DFT results

Au6 Bi1 Sn2 (#15), (0 0 1) surface, d_slab = 3.5 Å; GGA-PBEsol; surface energy 0.73 J/m²
MgCd2S3 (Cmc21), (010) surface, 3.5 Å film; PET-OMAD-S (machine-learned potential); surface energy 0.37 J/m²
Bi4 Sb2 Se1 Te8, neutral Bi vacancy (V_Bi) (next to 2 Se and 4 Te) in a sheet, calculated in a cell of 30 atoms; DFT-LDA (remark: doubtful: the cell, or its vacuum, may be too small for this result); work function 5.51 eV
wolframite-type scandium tantalate (#13), Pb substituting for Sc (Pb_Sc), site fraction 1/4; AM05 (remark: doubtful: it includes the strain energy of another functional's geometry); substitution energy 7.29 eV
Mo1 W5 (#123), (1 1 0) surface, d_slab = 8.9 Å; MACE-MPA-0 (machine-learned potential); surface energy 3.20 J/m²
As4 Be1 Cd1 Sn2 (#82); r²SCAN; electron effective mass 0.05 electron masses
Cd8 S5 Se1 Te2 (#25); MS-B86bl; calculated widest gap near the Fermi level 0.838 eV; calculated gap between filled and empty levels 0.838 eV
Mo1 Nb1 P3 Ta1 (#8), (0 1 0) surface, d_slab = 9.8 Å; HSE; density of states within about 0.2 eV of the Fermi level 0.414 states/eV per atom
Al1 Ca1 Ir2 Nb1 (#119), (1 0 0) surface, d_slab = 6.2 Å; r²SCAN; work function 3.92 eV
Mo1 Ta7 (#10), neutral Ta antisite on the Mo site (Ta_Mo), calculated in a cell of 32 atoms; r²SCAN+SOC; density of states within about 0.4 eV of the Fermi level 1.196 states/eV per atom
Ba4Cu3AuAs4 (Imm2); r²SCAN; mean distance from Au to its 3 nearest neighbours 2.619 Å
Hf3Zr5N8 (R-3m), Bi substituting for Zr (site 3 of 3), 1 in 10; r²SCAN; density of states within about 0.4 eV of the Fermi level 0.314 states/eV per atom
Co8 Ni1 Pt2 (#8); SOGGA (remark: doubtful: it includes the strain energy of another functional's geometry); energy of mixing from Co8Ni3 and Co8Pt3 in the C2/m structure 2.861 meV/atom
1T-palladium diselenide; r²SCAN+D3(BJ); formation energy -0.32 eV per atom
MgBe2Zn2S5 (R3m), (11-20) surface, 7.3 Å film; SCAN+rVV10 (remark: doubtful: it includes the strain energy of another functional's geometry); surface energy 0.58 J/m²
Cu6 Pd1 Pt5 (#10), (0 0 1) surface, d_slab = 13.0 Å; vdW-DF2 (remark: doubtful: it includes the strain energy of another functional's geometry); surface energy 0.83 J/m²
O4 Ti1 V1 (#51); vdW-DF2; density of states within about 0.4 eV of the Fermi level 0.402 states/eV per atom; spin polarisation near the Fermi level 82.93 %; largest spin moment on one atom 0.961 μB
Os1 Ru1 Te4 (#10), (1 1 0) surface, d_slab = 6.4 Å; GGA-PBEsol; surface energy 0.84 J/m²
O7 Sc3 V1 (#20), Zr substituting for vanadium (Zr_V), site fraction 1/4; DFT-LDA; calculated widest gap near the Fermi level 1.642 eV; calculated gap between filled and empty levels 0.000 eV
P2 Y1 Zr1 (#166); SOGGA; density of states within about 0.2 eV of the Fermi level 0.389 states/eV per atom; mean Fermi velocity 6.259 10⁵ m/s
Pd1 Ta3 (#223), neutral Pd vacancy (V_Pd), 32-atom supercell, Pd-rich conditions; r²SCAN; formation energy 4.10 eV
Nb1 Ni2 Pt6 (#12), (1 0 0) surface, d_slab = 11.0 Å; r²SCAN+rVV10; surface energy 2.32 J/m²
Au2 Co3 Ru4 (#42); r²SCAN (remark: not the ground state; doubtful: it includes the strain energy of another functional's geometry); energy of mixing from Ru4Au5 and Ru4Co5 in the I4/mmm structure 10.61 meV/atom
Ge1 Mn6 Nb4 Si1 (#164); r²SCAN; Poisson's ratio (Hill average) 0.213; longitudinal speed of sound in a polycrystal 6.086 km/s; transverse speed of sound in a polycrystal 3.676 km/s; elastic Debye temperature 504.9 K
Cu1 Pd2 V1 (#65); DFT-LDA; density of states within about 0.4 eV of the Fermi level 0.873 states/eV per atom
InAl4As3Sb2 (Cm), (010) surface, 8.4 Å film; rVV10 (remark: doubtful: it includes the strain energy of another functional's geometry); surface energy 0.69 J/m²
Cu1 Pd2 Ta1 (#123), (1 1 0) surface, d_slab = 6.0 Å; GGA-PBEsol (remark: doubtful); density of states within about 0.2 eV of the Fermi level 0.523 states/eV per atom
Be2 Li1 Na1 P2 (#164); MACE-MPA-0+D3(BJ) (machine-learned potential); elastic constant C44 33.83 GPa; Poisson's ratio (Hill average) 0.229; longitudinal speed of sound in a polycrystal 8.295 km/s; transverse speed of sound in a polycrystal 4.917 km/s; elastic Debye temperature 662.7 K
TiGaAl (I41/amd), (001) surface, 6.0 Å film; SG4; density of states within about 0.2 eV of the Fermi level 0.485 states/eV per atom
MoWRu4Ni4 (Amm2); GGA-PBEsol; bulk modulus 284 GPa
La2Pd2Cu (C2/m); GGA-PBEsol; density of states within about 0.4 eV of the Fermi level 0.744 states/eV per atom
MnTe (manganese(II) telluride) (#119), Sb substituting for Te (Sb_Te), site fraction 1/16; r²SCAN (remark: doubtful); largest spin moment on one atom 4.346 μB